First-principles data

crystal  symmetry  case  method  result
K2SnHfSe4  P2/m  -  r2SCAN  cell parameter a 7.374 Å; lattice parameter b 4.079 Å; c lattice constant 7.822 Å
AgAl6Cu3  P3m1, trigonal  Al-site Hg (site 2 of 6), 1 in 18  r2SCAN  cell parameter a 4.185 Å; c lattice constant 10.23 Å; doped-site bond distance d_avg, averaged over the 8 nearest neighbours 2.789 Å; volumetric strain based on volume per atom 1.325 %